Calculated properties

| formula | space group | case | theory | remark | E_form [eV] |
|---|---|---|---|---|---|
| AgAl6Sr | P4/mmm, no. 123 | neutral Ag vacancy (VAg), 32-atom cell, from the pure elements | HSE06 hybrid DFT | doubtful: it includes the strain energy of another functional's geometry | 1.09 |
| AgGa4Zn7 | P-3m1, no. 164 | neutral Zn vacancy (VZn) (site 2 of 4), 48-atom cell, from the pure elements | PET-MAD-S 1.6 (machine-learned potential) | doubtful: it relaxed to a cell whose proportions differ from the given one's by over 8% | 0.23 |
| BaBiO6Rh | P312, no. 149 | neutral Rh self-interstitial (Rh_i), 27-atom cell, from the pure elements | MACE-MPA-0 (machine-learned potential) | - | -2.58 |
| NiSi3Sr2 | Pmm2, no. 25 | neutral Si vacancy (VSi) (next to 2 Ni and 1 Si), 24-atom cell, from the pure elements | MACE-MPA-0 (machine-learned potential) | - | 1.98 |
| AlMnNiRu | F-43m, no. 216 | neutral Ni vacancy (VNi), 32-atom cell, from the pure elements | r2SCAN meta-GGA | - | 2.37 |
| TaTe8V3 | P-6m2, no. 187 | neutral vanadium self-interstitial, 36-atom cell, from the pure elements | r²SCAN+D3(BJ) | doubtful: it includes the strain energy of another functional's geometry | -0.43 |
| CSi13 | Imm2, no. 44 | neutral Si self-interstitial (Si_i), 28-atom cell, C-rich | LAK | doubtful: it includes the strain energy of another functional's geometry | 2.20 |
| La4Pt3Zn | Pmm2, no. 25 | neutral Pt vacancy (VPt) (site 1 of 3), 32-atom cell, from the pure elements | r2SCAN meta-GGA | - | 2.45 |
| Mo5W2 | I4/mmm, no. 139 | neutral W on the Mo site (WMo) (next to 8 W), 35-atom cell, W-rich | r²SCAN+D3(BJ) | - | 0.02 |
| AgCu4Ti3 | Pmm2, no. 25 | neutral Ag vacancy (VAg), 32-atom cell, from the pure elements | PET-MAD-S 1.6 (machine-learned potential) | - | 0.99 |
| Co4Fe3 | I4/mmm, no. 139 | neutral Co vacancy (VCo) (14-fold site), 35-atom cell, Fe-rich | MS-B86bl | doubtful: it includes the strain energy of another functional's geometry | 1.86 |
| Cr2MnO8Te | Cmmm, no. 65 | neutral Cr vacancy (VCr), 24-atom cell, from the pure elements | HSE06 hybrid DFT | not the ground state; doubtful: it includes the strain energy of another functional's geometry | 9.69 |